Simulation summary

[DFT-PBEsol] CdZn2Te3 [Cm], Cm order with 50% unlike pairs (remark: doubtful: it includes the strain energy of another functional's geometry): energy relative to the Cm order with 44% unlike pairs = -6.484 meV/atom
[DFT-PBEsol] Cd2SSe [Cm], Cm order with 56% unlike pairs (remark: doubtful: it includes the strain energy of another functional's geometry): energy relative to the Cm order with 44% unlike pairs = -1.821 meV/atom
[SevenNet-l3i5+D3(BJ) (machine-learned potential)] MgZn2O3 [Cm], Cm order with 39% unlike pairs: energy relative to the Cm order with 44% unlike pairs = 0.474 meV/atom
[DFT-PBE] GaAl2N3 [Cm], Cm order with 39% unlike pairs: energy relative to the Cm order with 44% unlike pairs = -0.815 meV/atom